Computed values

WC gives the (100) surface of NiSi2P3 [Imm2] (5.2 Å film) a surface energy of 1.09 J/m^2. DFT-r2SCAN gives Co₂Cu₃ [C2/m] a V/N of 11.2 Å^3/atom. DFT-HSE06 predicts that a substitutional oxygen impurity at the phosphorus site (next to 1 Al and 3 In) in In₃Al₂NP₄ [Cm] (sublattice concentration 1/12) (remark: doubtful) has a calculated maximum gap around the Fermi energy of 0.413 eV. HSEsol gives a (112̄0)-oriented CsAgSnCl₆ surface [P312] (10.2 Å thin film) an ionization energy of 7.28 eV. r2SCAN+rVV10 gives a substitutional gold impurity at the silicon site in Co₂HfSi₂ [I4/mmm] (sublattice concentration 1/10) a N(E) within ~0.4 eV of EF of 0.503 states/eV per atom. r2SCAN+rVV10 gives a substitutional zirconium impurity at the indium site in beta-InSe [P6₃/mmc] (sublattice concentration 1/16) (remark: doubtful: the moment doesn't fit the electron count, so bands are partly filled on this k-mesh) a total spin magnetic moment of the cell of 0.778 Bohr magnetons and a largest local spin magnetic moment μ_spin of 0.330 Bohr magnetons. DFT-HSE06 predicts that a substitutional oxygen impurity at the nitrogen site (site 2 of 3) in Ti₈Al₂C₃N₃ [P3m1] (11.1% O-doped) has a N(E) within ~0.4 eV of EF of 0.309 states/eV per atom. DD-r2SCANH gives SrBi2O6 [P-31m] a calculated maximum gap around the Fermi energy of 3.933 eV and a calculated energy separation between the highest filled and lowest empty states of 3.933 eV. Measurements on it find an optical gap of 2.0 eV (diffuse reflectance).